DFT results

The (101̄0) facet of LaO(NO₃) in P6̄2c was studied in G0W0@r2SCAN, with the vacuum from r2SCAN, where its G₀W₀ ionisation potential (IP) equals 6.18 eV and its EA (G0W0) equals 1.91 eV. Within DFT (PBEsol), Nb₄Pt₄In₃Ga in P4̄3m is found to have a ΔH_f of -0.46 eV atom⁻¹. Within r2SCANh, In12Ga11Ge2P23 in Pmm2 is found to have a volume per atom of 22.9 Å3/atom. Within r2SCAN meta-GGA, the (190) facet of Li₃MgCd₂Te₃Br₃ in Pmn2₁ is found to have a surface energy of 0.20 J m-2. TiMnSi in Pnma was studied in r2SCAN meta-GGA, where its mass density equals 5.12 g/cc, its E_hull (compound itself excluded from the hull) equals 13 meV/atom, its cohesive energy E_c equals 4.85 eV atom⁻¹ and its DOS(E_F) equals 0.21 per eV per atom. The (100) surface of SnSe2 in Pnma was studied in r2SCAN+rVV10, where its surface energy equals 0.33 J m-2. Within r2SCAN meta-GGA, Nd₅NSe₄ in C2/m is found to have a ΔH_f of -2.00 eV atom⁻¹. VNi₄Pt₆Au₃ in P4/mmm was studied in r2SCAN meta-GGA, where its modulus of elasticity in shear equals 55 GPa and its elastic modulus (E) equals 153 GPa. Within r2SCAN meta-GGA, Ba7Si21N32 in Pm is found to have a K_0 of 173 GPa. Rb₂Na in P6₃/mmc was studied in r2SCAN+rVV10, where its volume per atom equals 74.6 Å3/atom. Within r2SCAN meta-GGA, the (100) surface of Pd8AsS in P-4 (remark: on (100), with the saddle 0.25 eV below the gas) is found to have a r2SCAN H₂(g) dissociative chemisorption barrier of 0 eV. Within r2SCAN meta-GGA, Co3Ni2Pt in C2 is found to have a mass density of 11.70 g/cc, an E_hull (compound itself excluded from the hull) of 50 meV/atom, a cohesive energy E_c of 4.90 eV atom⁻¹ and a DOS(E_F) of 0.82 per eV per atom. Na8Ba4Mg3Zn(PO4)8 in P-1 was studied in r2SCAN meta-GGA, where its K_0 equals 89 GPa. Hf₆O₁₁(CO₃) in P1̄ was studied in r2SCAN meta-GGA, where its magnetic moment equals 0.00 μB per atom. Within HSE06 hybrid DFT, B₅C₂N₅ in P2/c is found to have a computed minimum vertical gap between the valence and conduction bands of 2.35 eV. Within r2SCAN meta-GGA, MgMo₆S₈ in P1 (remark: the magnetic order is undecided) is found to have a highest magnetic moment on any atom of 0.19 μ_B, a net magnetization of 0.00 T, an absolute value of the spin polarization at E_F of 0.00 % and an energy of the lowest non-ferromagnetic order relative to the ferromagnetic state of -1 meV per magnetic atom. Within r2SCAN meta-GGA, tetragonal CsN3 in I4/mcm is found to have a mass density of 3.32 g/cc, an E_hull (compound itself excluded from the hull) of -14 meV/atom and a cohesive energy E_c of 3.95 eV atom⁻¹. When CsN3 (I4/mcm) is measured, the density is 3.5 g/cm³ (approximate). Within r2SCAN meta-GGA, cubic perovskite RbTaO₃ is found to have a mass density of 7.96 g/cc, an E_hull (compound itself excluded from the hull) of 24 meV/atom and a cohesive energy E_c of 6.28 eV atom⁻¹. Within r2SCAN meta-GGA, ThRu₂Si₂ in I4/mmm is found to have a root-mean-square Fermi speed ⟨v_F²⟩^(1/2) of 5.50 10⁵ m/s, a ħω_p,a of 3.59 eV, a plasma frequency along the b axis of 3.59 eV and a c-axis plasma frequency of 5.92 eV. CeTh₇O₁₆ in Fm3̄m was studied in r2SCAN meta-GGA, where its high-frequency dielectric constant ε_∞ (r2SCAN) equals 4.83. Within r2SCAN meta-GGA, Ac₂CuO₄ in P4/nmm is found to have a mass density of 9.08 g/cc, an E_hull (compound itself excluded from the hull) of 22 meV/atom and a cohesive energy E_c of 5.99 eV atom⁻¹. Sc₂ZrGe₅Se in Pmmn was studied in r2SCAN meta-GGA, where its mass density equals 6.14 g/cc, its cohesive energy E_c equals 4.74 eV atom⁻¹ and its DOS(E_F) equals 0.302 per eV per atom. Within r2SCAN meta-GGA, HgCdSi₂As₄ in Pc is found to have a mass density of 5.77 g/cc, an E_hull (compound itself excluded from the hull) of 24 meV/atom and a cohesive energy E_c of 2.91 eV atom⁻¹. Within r2SCAN meta-GGA, Ra4TiO6 in Cmcm is found to have a mass density of 8.28 g/cc, an E_hull (compound itself excluded from the hull) of 45 meV/atom and a cohesive energy E_c of 5.42 eV atom⁻¹.